Calculated properties

With PBEsol+DMFT, we obtain for rhombohedral Sb4MnSe8 (space group R-3m, #166) (under biaxial strain of +0.8% in the (0001) plane) a largest screened d-shell local moment in the paramagnetic phase of 4.079 μB and a largest instantaneous d-electron local moment of 4.166 μB.